Calculated properties

[revPBE0] ordered Hf0.75Zr0.25O2 (P1, no. 1) (remark: doubtful: it includes the strain energy of another functional's geometry): mixing enthalpy with respect to Pca21 HfO2 and Pca21 ZrO2 = 0.371 meV per atom
[r²SCAN+SOC] CdHg2STe2 (P3m1, no. 156), lattice fixed to that of MgHg2STe2: calculated VBM–CBM gap = 0.00 eV
[DFT (r2SCAN)] K2NaH3F6 (C2/m): avg. distance from K to its 6 NNs = 2.645 Å, avg. distance from Na to its 6 NNs = 2.313 Å
[DFT (PBEsol)] Ti2MoAu (Ama2, no. 40): ρ(300 K) = 94.7 μΩ cm
[DFT (r2SCAN)] Zr2Ni2Si (Immm): electron-phonon coupling strength λ = 0.708, conduction-electron mean free path at 300 K = 2.705 nm
[hybrid DFT (HSE06)] Ga2Sc2BN5 (Imm2), on the lattice of Ga2Al2BN5: average distance from each atom to its closest neighbor = 1.817 Å, ⟨d⟩ from the Sc site to its 4 NNs = 1.963 Å
[DFT (r2SCAN)] SnGeC3Si (Cm, no. 8): mean atomic volume = 13.0 A^3/atom
[DFT (r2SCAN)] ordered Mg0.5Hg0.5Te (Pmn21, no. 31), at 4 GPa (remark: doubtful: two programs disagree under PBEsol; without LO-TO splitting): highest phonon wavenumber at q = 0 (without LO–TO splitting) = 293 1/cm
[BEEF-vdW] ordered Zn0.5Cd0.5S0.25Se0.5Te0.25 (Amm2, no. 38): hole conductivity effective mass (directional harmonic mean) = 0.158 m_0, frequency of the highest optical mode at Γ in the computed cell = 234.8 1/cm, mixing enthalpy with respect to Amm2 Cd4SSe2Te and Amm2 Zn4SSe2Te = 15.53 meV per atom
[WC] Sr2Cu2HfSe5 (C2/m, no. 12) (remark: doubtful: it includes the strain energy of another functional's geometry): ΔEf = -1.27 eV atom⁻¹
[DFT (PBEsol)] Pb6CdSTe6 (R3m, no. 160): calculated Eg^dir = 0.532 eV
[rVV10] PtNiS4 (P2/m, no. 10): min. optical phonon freq. at Γ (imag. as negative) = 136.1 1/cm